Simulation summary

r2SCAN gives a free-standing 0.81 nm diameter [111] nanowire of Ir in Fm-3m (24 atoms per repeat) (remark: not checked against measurements; magnetic here, unlike the bulk, perhaps spuriously) a formation energy per atom relative to the parent bulk crystal at 0 K of 1.426 eV per atom and a surface excess energy based on nominal area at 0 K of 3.23 J/m2.